DFT results

MnCoNi$_{6}$ (space group R-3m), pressurized to 4 GPa | DFT (PBEsol) | lattice parameter a 3.904 Å | lattice parameter c 19.11 Å | volumetric mass density 9.203 g cm⁻³ | nearest-neighbor distance averaged over all atoms 2.377 Å | shortest Mn–neighbor distance in the first coordination shell 2.395 Å | maximum first-shell Mn–neighbour separation r$_{max}$ 2.395 Å
CoNiSn$_{4}$ (space group R-3m) | DFT-LDA | volumetric mass density 8.698 g cm⁻³ | nearest-neighbor distance averaged over all atoms 2.623 Å | lattice parameter a 4.305 Å | lattice parameter c 21.14 Å | mean first-shell distance at the Sn site 2.806 Å